Calculated properties

Crystal, Case, Method, Remark, Result
aqueous Si–H bond cleavage in SiH3-H by H2O with the assistance of NH3, "extra explicit waters: 3, etchant: 1 M, mechanism: associative", PBE0-D3(BJ)/SMD//B3LYP-D4, "this method missed its lab check; in ωB97M-V/SMD it lies below a neighboring minimum, so is no barrier from that side", "ΔG(TS3, H transfer) vs. separated reactants at 25 °C 67.5 kJ/mol"
platinum at the Σ3 (112)[1-10] symmetric tilt grain boundary in fcc rhodium, "solute on the Rh site 3.6 Å away from the interface plane, boundary area of 0.71 nm² per solute atom", r²SCAN, this method missed its lab check, E_seg vs. substitutional solute in bulk Rh (E_seg < 0: segregation favored) 0.00 eV